Computed values

Compound	Symmetry	Case	Functional	Result
Sr₂ZnBiP	P2₁/m, monoclinic	vacant Bi site (Va_Bi), in the growth that favours it most	r2SCAN+rVV10 with HSE06 band edges	formation energy with Fermi level at valence band top (charge +3) 2.85 eV; formation energy with Fermi level at valence band top (charge +2) 2.39 eV; formation energy with Fermi level at valence band top (charge +1) 2.15 eV; formation energy with Fermi level at valence band top (charge 0) 2.98 eV
4H-SiC	-	Cl dopant on a C site (Cl_C), site 2b at 1/3 2/3 0.44, in the growth that favours it most	r2SCAN with HSE06 band edges	formation energy with Fermi level at valence band top (charge +3) 1.33 eV